DFT results

## TiGeSi [F222], -3% uniaxial strain along [001]
PBE results
a-axis lattice constant: 4.984 Å
unit-cell parameter b: 8.496 Å
cell length c: 8.439 Å
mass density: 5.524 g/cm^3
average nearest-neighbor distance: 2.549 Å
d_min(Si–first shell): 2.546 Å

## PbCd3Te4 [R3m]
PBEsol results
a-axis lattice constant: 4.612 Å
cell length c: 48.07 Å
mass density: 5.935 g/cm^3
average nearest-neighbor distance: 2.847 Å

## Ti₂MoVSi₄ [Pmm2], biaxially strained by +3% in the (010) plane
PBE results
a-axis lattice constant: 3.026 Å
unit-cell parameter b: 7.820 Å
cell length c: 5.073 Å
mass density: 4.910 g/cm^3
average nearest-neighbor distance: 2.570 Å
d_min(Ti–first shell): 2.644 Å

## CoPbH₃ [Cmcm], biaxially strained by +1.2% in the (010) plane
rVV10 results
a-axis lattice constant: 3.340 Å
cell length c: 5.134 Å
mass density: 7.488 g/cm^3
average nearest-neighbor distance: 1.498 Å
longest H–X distance (X = first-shell neighbor): 1.672 Å
strain along the (010) plane normal: -0.565 %